r2SCAN run on amorphous InGaZnO4 (cooled at 270 K/ps), O atom (bonded to 1 In, 1 Ga and 1 Zn; to 2 In, 1 Ga and 1 Zn without the defect; 2.84 Å from the defect) at an O vacancy holding two H (charge 0; as two H on metals; the missing O was bonded to 2 Ga and 1 Zn; nearest metals Zn at 1.8 Å, Ga at 2.0 Å, Ga at 2.2 Å, In at 3.6 Å and Zn at 3.7 Å) (remark: such values missed their lab check; a learned potential made the glass; includes a lasting rearrangement of the glass) finished: C_Q(¹⁷O) = 4.77 MHz, η_Q = 0.52